ordered NbW0.5Mo4.5 in Immm by HSE06 => volume 15.8 Å³ per atom
Cd2OTe3Zn2 in C2 by HSE06 => lowest optical phonon at the zone centre (negative if imaginary) 48.14 cm⁻¹
ScAlO3 in P21/m, +3% biaxial strain in the (100) plane by r2SCAN+D3(BJ)-ATM => energy relative to the unstrained cell 16.46 meV/atom, mean in-plane stress, positive in tension 7.360 GPa
Ga2Ge3InLa3Y3 in C2, (001) in-plane biaxial strain of +1.5% by HISS => volume 26.8 Å³ per atom
AgCd2AlSe4 in I-42m by LDA => volume 25.3 Å³ per atom
ordered WSi0.75Ge1.25 in Imm2 by r2SCAN => lattice constant a 4.643 Å, lattice constant b 9.287 Å, lattice constant c 8.036 Å, density 11.34 g/cm³, mean distance to the nearest neighbour 2.624 Å, shortest distance from Ge to its first shell of neighbours 2.604 Å
GaIn2Te3 in P-3m1, (0001) in-plane biaxial strain of +2% by r2SCAN => strain normal to the (0001) plane -2.285 %
GeSe (germanium monoselenide) in Cmc2_1 by r2SCAN => density of states within about 0.4 eV of the Fermi level 0.082 states/eV per atom
PbSb4Sn2Zn in I-4, at 4.5 GPa by r2SCAN (remark: without LO-TO splitting) => highest zone-center phonon 202 cm⁻¹
Au3Te4V in P-43m by PBEsol (remark: doubtful) => electron effective mass 1.34 electron masses
CaI2 (calcium diiodide) in P-62m by AK13 => computed band gap 4.11 eV; vs measured: CaI2 (P-3m1): band gap = 6.0 eV
ordered InP0.8Sb0.2 in Imm2, (100) in-plane biaxial strain of -1.2% by r2SCAN+D3(BJ)-ATM+SOC => volume 26.7 Å³ per atom